Calculated properties

Task: estimate the HSE06@PBE result for GaAlIn2O6 (R3) (biaxial ε∥ = -1%, (0001) plane).
Answer: calculated band gap 3.59 eV